First-principles data

Ta8Cr in I4/mmm | DFT (PBEsol) (remark: without LO-TO splitting) | highest zone-center phonon 196 cm-1
monoclinic BaAgBiTe$_3$ in P2$_1$/m | PET-MAD-S 1.6 (machine-learned potential) (remark: without LO-TO splitting) | highest zone-center phonon 123 cm-1
orthorhombic PtCu$_6$ in Fmmm | DFT (PBEsol) (remark: without LO-TO splitting) | highest zone-center phonon 261 cm-1
hexagonal PtCu$_6$Ga in P-6m2 | PET-OMat-S (machine-learned potential) (remark: without LO-TO splitting) | highest zone-center phonon 228 cm-1
Pt4NiCu5 in C2/m | EAM (force field) (remark: without LO-TO splitting) | highest zone-center phonon 254 cm-1
cubic MgYIr$_4$ in F-43m | DFT (PBEsol) (remark: without LO-TO splitting) | highest zone-center phonon 250 cm-1
trigonal Cd$_7$HgS$_6$Se$_2$ in P3m1 | SevenNet-0 (machine-learned potential) (remark: without LO-TO splitting) | highest zone-center phonon 270 cm-1
TlCdSbBr6 in P312 | DFT (PBEsol) (remark: without LO-TO splitting) | highest zone-center phonon 167 cm-1
tetragonal Zr$_3$Pt$_4$As$_4$ in I-42m | DFT (PBEsol) (remark: without LO-TO splitting) | highest zone-center phonon 250 cm-1
monoclinic Hf$_2$ZrWNi$_2$Si$_6$ in Cm | SevenNet-0 (machine-learned potential) (remark: without LO-TO splitting) | highest zone-center phonon 405 cm-1
tetragonal V$_7$Ge in I4/mmm | PET-OMat-S (machine-learned potential) (remark: without LO-TO splitting) | highest zone-center phonon 282 cm-1
orthorhombic Cu$_2$HgGeS$_2$Se$_2$ in Fmm2 | SevenNet-0 (machine-learned potential) (remark: without LO-TO splitting) | highest zone-center phonon 305 cm-1
Ca3Zn3Hg in Imm2 | PET-OMAD-S (machine-learned potential) (remark: without LO-TO splitting) | highest zone-center phonon 183 cm-1
tetragonal Pb$_2$MgSi$_2$O$_7$ in P-42$_1$m | SevenNet-0 (machine-learned potential) (remark: without LO-TO splitting) | highest zone-center phonon 991 cm-1
cubic AgInSn in F-43m | PET-OMat-S (machine-learned potential) (remark: without LO-TO splitting) | highest zone-center phonon 120 cm-1
monoclinic Li$_2$CdGeS$_3$Se in Cm | DFT (PBEsol) (remark: without LO-TO splitting) | highest zone-center phonon 393 cm-1
tetragonal Pd$_2$AgSb in P4/mmm | optPBE-vdW (remark: without LO-TO splitting) | highest zone-center phonon 164 cm-1
monoclinic Zn$_3$SnSi$_2$O$_8$ in C2/m | SevenNet-l3i5 (machine-learned potential) (remark: without LO-TO splitting) | highest zone-center phonon 882 cm-1
HfNbInC in P-3m1 | MACE-MPA-0 (machine-learned potential) (remark: without LO-TO splitting) | highest zone-center phonon 521 cm-1
Sc2OsCu in P4/mmm | HSE06 hybrid DFT (remark: without LO-TO splitting) | highest zone-center phonon 318 cm-1
NbMoCr2C2 in Pm | DFT (PBEsol) (remark: without LO-TO splitting) | highest zone-center phonon 745 cm-1
monoclinic PtAgF$_4$ in C2/m | DFT (PBEsol) (remark: without LO-TO splitting) | highest zone-center phonon 545 cm-1
In5P2Sb3 in Immm | PET-MAD-S 1.6 (machine-learned potential) (remark: without LO-TO splitting) | highest zone-center phonon 216 cm-1
tetragonal RbTl$_2$TaSe$_4$ in I-42m | PET-OMat-S (machine-learned potential) (remark: without LO-TO splitting) | highest zone-center phonon 264 cm-1
PtAg4In in P-6m2 | MACE-MPA-0 (machine-learned potential) (remark: without LO-TO splitting) | highest zone-center phonon 163 cm-1
trigonal Zn$_7$BeSe$_7$Te in P3m1 | PET-OMAD-S (machine-learned potential) (remark: without LO-TO splitting) | highest zone-center phonon 510 cm-1
rhombohedral As$_2$S$_2$Se in R-3m | PET-OMat-S+D3(BJ) (machine-learned potential) (remark: without LO-TO splitting) | highest zone-center phonon 305 cm-1
tetragonal Ta$_5$Mn$_4$Fe in P4/mmm | DFT (PBEsol) (remark: without LO-TO splitting) | highest zone-center phonon 292 cm-1
tetragonal Ba$_4$Hf$_3$O$_{10}$ in I4/mmm | MACE-MPA-0 (machine-learned potential) (remark: without LO-TO splitting) | highest zone-center phonon 702 cm-1
Ba2Mg4Cu2ZnCd in P4mm | DFT (PBEsol) (remark: without LO-TO splitting) | highest zone-center phonon 232 cm-1
triclinic C$_9$H$_8$INO$_2$S in P-1 | HSE06+D3(BJ) (remark: without LO-TO splitting) | highest zone-center phonon 3169 cm-1
RuCuCo2Al4 in I4/mmm | DFT (PBEsol) (remark: without LO-TO splitting) | highest zone-center phonon 392 cm-1